DFT results

1. orthorhombic ZrMoSi (#62): r²SCAN mean atomic volume 16.9 Å^3/atom
2. orthorhombic SrAuSnF<sub>7</sub> (#46): r²SCAN+rVV10 mean atomic volume 14.8 Å^3/atom
3. spinel Sn<sub>2</sub>SiN<sub>4</sub>: r²SCAN+rVV10 mean atomic volume 11.3 Å^3/atom
4. trigonal SrPb<sub>2</sub> (#164): r²SCAN+rVV10 mean atomic volume 34.3 Å^3/atom
5. triclinic BiRuO<sub>5</sub> (#2), no spin: r²SCAN+rVV10 mean atomic volume 12.3 Å^3/atom
6. triclinic InIrO (#1): r²SCAN mean atomic volume 15.0 Å^3/atom
7. CoGa2Se3 (P-3m1): r²SCAN+rVV10 mean atomic volume 23.3 Å^3/atom
8. tetragonal HfMo<sub>2</sub>Mn (#129): r²SCAN mean atomic volume 16.8 Å^3/atom
9. orthorhombic BaLaTiNbO<sub>6</sub> (#43): GGA-PBEsol mean atomic volume 12.8 Å^3/atom
10. monoclinic MgSbTe (#6): r²SCAN+rVV10 mean atomic volume 32.6 Å^3/atom
11. monoclinic Zn<sub>4</sub>InP<sub>5</sub> (#6): r²SCAN+rVV10 mean atomic volume 19.8 Å^3/atom
12. FeNiSi (Pnma), no spin: r²SCAN mean atomic volume 10.5 Å^3/atom
13. hexagonal Sr<sub>3</sub>NiSi<sub>5</sub> (#189): r²SCAN mean atomic volume 22.2 Å^3/atom
14. monoclinic MgCr<sub>2</sub>ZrTe<sub>5</sub> (#12): r²SCAN+rVV10 mean atomic volume 26.0 Å^3/atom
15. Ti3Mn5Al (C2/m): r²SCAN mean atomic volume 14.4 Å^3/atom
16. tetragonal Pd<sub>3</sub>Hg<sub>4</sub> (#123): r²SCAN+rVV10 mean atomic volume 19.0 Å^3/atom
17. trigonal Al<sub>2</sub>HfSe<sub>5</sub> (#156): r²SCAN+rVV10 mean atomic volume 23.8 Å^3/atom
18. orthorhombic TiMo<sub>4</sub>Ga<sub>2</sub> (#47): r²SCAN mean atomic volume 15.1 Å^3/atom
19. monoclinic IrSiO<sub>4</sub> (#4): r²SCAN mean atomic volume 11.8 Å^3/atom
20. monoclinic TiSe<sub>3</sub> (#11), no spin: r²SCAN+rVV10 mean atomic volume 21.8 Å^3/atom
21. MgSc2GaZrN5 (P3m1): r²SCAN mean atomic volume 11.9 Å^3/atom
22. Mn2AlO2F3 (Pnma): r²SCAN+U mean atomic volume 11.7 Å^3/atom
23. trigonal LiTi<sub>2</sub>VS<sub>4</sub> (#164): r²SCAN mean atomic volume 15.8 Å^3/atom
24. orthorhombic YFe<sub>2</sub>GaC (#63): r²SCAN mean atomic volume 14.3 Å^3/atom